Computed values

We ran DFT (PBEsol) on PbFCl-type SrFCl (+1.2% biaxial strain in the (001) plane) (remark: without LO-TO splitting) and found that its top optical phonon is 306 cm⁻¹.
When B1 AlN is calculated with MACE-MPA-0 (machine-learned potential), the shear modulus (Hill average) is 222.4 GPa, the Young's modulus (Hill average) is 514.1 GPa, the elastic constant C11 is 445.2 GPa, the elastic constant C12 is 150.5 GPa and the elastic constant C44 is 293.2 GPa. Measurements on AlN (P63mc) find a shear modulus of 127 GPa (ceramic) and a Young's modulus of 350 GPa (typical value).
We ran DFT (PBE) on ordered Sn<sub>0.5</sub>Ge<sub>0.5</sub> (I-4m2) and found that its volume is 23.8 Å³ per atom.
We ran DFT (PBE) on MnRu<sub>3</sub>Sn<sub>6</sub> (P-4c2) and found that its lattice constant a is 6.268 Å and its lattice constant c is 9.948 Å.
When MnFePd2 (Pmmm) is calculated with r2SCAN meta-GGA, the density of states within about 0.4 eV of the Fermi level is 0.511 states/eV per atom and the largest spin moment on one atom is 3.960 μB.
We ran DFT (PBEsol) on Zn2SeTe (P3m1) (-1.5% biaxial strain in the (11-20) plane) and found that its energy relative to the unstrained cell is 4.075 meV/atom and its mean in-plane stress, positive in tension is -1.558 GPa.
When orthorhombic PdS<sub>2</sub> (Pbca) is calculated with SCAN (remark: doubtful), the density of states within about 0.4 eV of the Fermi level is 0.111 states/eV per atom.
When Li<sub>3</sub>Fe<sub>3</sub>SbO<sub>8</sub> (C2/m) is calculated with PBE+U, the largest spin moment on one atom is 4.290 μB.
We ran PET-MAD-S 1.6 (machine-learned potential) on Ga3NPAs (P3m1) and found that its elastic constant C44 is 46.18 GPa.
We ran GFN1-xTB (tight binding) on Co<sub>4</sub>NiSi<sub>10</sub> (Immm) and found that its lowest optical phonon at the zone centre (negative if imaginary) is 47.04 cm⁻¹.
When V<sub>2</sub>Mo<sub>2</sub>O<sub>11</sub> (R-3m) (-1% uniaxial strain along [0001]) is calculated with PBE+D3(BJ), the energy relative to the unstrained cell is 0.186 meV/atom and the uniaxial stress, positive in tension is -0.411 GPa.
We ran PET-MAD-S 1.6 (machine-learned potential) on ordered Cd<sub>0.25</sub>Hg<sub>0.75</sub>Te (P-4m2) and found that its volume is 35.5 Å³ per atom.
We ran DFT (PBE) on Sr<sub>2</sub>OI<sub>2</sub> (Ibam) (+1% biaxial strain in the (100) plane) and found that its longest distance from Sr to its first shell of neighbours is 2.402 Å and its strain normal to the (100) plane is -1.724 %.
We ran PBE0 on ordered SnS<sub>0.25</sub>Se<sub>0.25</sub>Te<sub>0.5</sub> (P2/m) (-3% biaxial strain in the (001) plane) (remark: doubtful: the step to a band edge, which was taken from another method's bands, may not hold here) and found that its calculated band gap is 0.96 eV.
We ran PBE+D3(BJ) on ordered W<sub>0.5</sub>Mo<sub>0.5</sub>S<sub>1.5</sub>Se<sub>0.5</sub> (P3m1) (-4.5% uniaxial strain along [0001], other dimensions held) and found that its calculated band gap is 0.48 eV.
When ordered CuGaS<sub>0.5</sub>Se<sub>1.5</sub> (C2) is calculated with DFT (PBE), the energy of formation is -0.51 eV per atom.